When tetragonal Mo2LaRbO8 (space group P4/nnc) is calculated with HSE06 hybrid DFT, the lattice constant a is 6.436 Å and the lattice constant c is 9.693 Å.

When trigonal Mo2Ti3Si3C8 (space group P3m1) is calculated with r2SCAN meta-GGA, the lattice constant a is 3.177 Å and the lattice constant c is 21.96 Å.